DFT results

Compound, System, Functional, Remark, C 1s core-level shift (CLS) from C bound to O in gas-phase CO after conversion to the vacuum scale by adding the adsorbate-free surface's work function [eV], "Initial-state contribution to the carbon 1s chemical shift from carbon bonded to oxygen in CO vapour, corrected by adding the adsorbate-free substrate's work function [eV]", "Final-state component ΔE_final of the C 1s shift from C bonded to O in CO gas, after addition of the work function of the surface without adsorbate [eV]"
Mo(110) (clean surface), "C atom (bonded to O, and to 3 Mo of the surface) of intact adsorbed CO, adsorbed at a surface density of 0.89 × 10¹⁴ per cm²", r2SCAN ΔSCF on r2SCAN+rVV10 geometries, not checked against measurements, -7.14, -0.27, -6.87